We ran DFT (PBEsol) on HfP2Ti3 (space group I4mm, #107) and found that its elastic constant C33 is 337.6 GPa, its elastic constant C44 is 90.11 GPa, its polycrystalline Poisson's ratio ν (Hill average) is 0.270, its longitudinal acoustic velocity (polycrystalline average) is 6.366 km s⁻¹, its aggregate shear-wave velocity VS is 3.573 km s⁻¹ and its Debye temperature from elastic constants is 479.9 K.
We ran r2SCAN meta-GGA on LaAsO4 (space group I41/amd) (on the lattice of LaVO4) and found that its elastic constant C33 is 273.1 GPa, its elastic constant C44 is 40.30 GPa, its polycrystalline Poisson's ratio ν (Hill average) is 0.346, its longitudinal acoustic velocity (polycrystalline average) is 5.603 km s⁻¹, its aggregate shear-wave velocity VS is 2.716 km s⁻¹ and its Debye temperature from elastic constants is 366.9 K.
We ran r2SCAN meta-GGA on LaNi2Ga (space group P63/mmc) and found that its elastic constant C33 is 124.1 GPa, its elastic constant C44 is 21.19 GPa, its polycrystalline Poisson's ratio ν (Hill average) is 0.334, its longitudinal acoustic velocity (polycrystalline average) is 4.305 km s⁻¹, its aggregate shear-wave velocity VS is 2.149 km s⁻¹ and its Debye temperature from elastic constants is 272.9 K.
When Ga2Mg2S2Se3 (space group P-3m1, #164) is calculated with DFT-LDA, the elastic constant C33 is 68.11 GPa, the elastic constant C44 is 16.78 GPa and the polycrystalline Poisson's ratio ν (Hill average) is 0.277.
We ran DFT (PBEsol) on BiCs2Na (space group P6_3/mmc, #194) and found that its elastic constant C33 is 15.16 GPa, its elastic constant C44 is 7.05 GPa, its polycrystalline Poisson's ratio ν (Hill average) is 0.236, its longitudinal acoustic velocity (polycrystalline average) is 2.104 km s⁻¹, its aggregate shear-wave velocity VS is 1.236 km s⁻¹ and its Debye temperature from elastic constants is 114.0 K.
We ran DFT (PBEsol) on AlC2TiV2 (space group P6_3/mmc, #194) and found that its elastic constant C33 is 354.8 GPa, its elastic constant C44 is 167.3 GPa, its polycrystalline Poisson's ratio ν (Hill average) is 0.208, its longitudinal acoustic velocity (polycrystalline average) is 8.866 km s⁻¹, its aggregate shear-wave velocity VS is 5.382 km s⁻¹ and its Debye temperature from elastic constants is 792.9 K.
When CuGeInS4 (space group I-4, #82) is calculated with DFT (PBEsol), the elastic constant C33 is 60.81 GPa, the polycrystalline Poisson's ratio ν (Hill average) is 0.276, the longitudinal acoustic velocity (polycrystalline average) is 4.114 km s⁻¹, the aggregate shear-wave velocity VS is 2.289 km s⁻¹ and the Debye temperature from elastic constants is 272.0 K.
We ran HSE06 hybrid DFT on GeSi (space group P3m1, #156) and found that its elastic constant C33 is 193.4 GPa, its elastic constant C44 is 53.75 GPa, its polycrystalline Poisson's ratio ν (Hill average) is 0.203, its empirical Vickers hardness estimate is 9.524 GPa, its longitudinal acoustic velocity (polycrystalline average) is 6.578 km s⁻¹ and its aggregate shear-wave velocity VS is 4.014 km s⁻¹.